Formula & Space group & System & Theory & Volume [Å³/atom] \\
\hline
TaNbC & P2$_{1}$/m & - & PBE & 14 \\
MnPdNi2 & I4/mmm & - & SevenNet-0 (machine-learned potential) & 13 \\
TaSi$_{3}$C$_{4}$ & P3m1 & - & MACE-MPA-0 (machine-learned potential) & 11 \\
Be$_{2}$ZnF$_{6}$ & C222 & biaxial ε$_{∥}$ = +1.6%, (001) plane & PBEsol & 15 \\